DFT results

[r2SCAN meta-GGA] Cu2SrNaP2 (No. 194): modulus of rigidity (G) = 32 GPa, Young's modulus = 82 GPa
[DFT (PBE)] MgB4 (No. 62): modulus of rigidity (G) = 113 GPa, Young's modulus = 274 GPa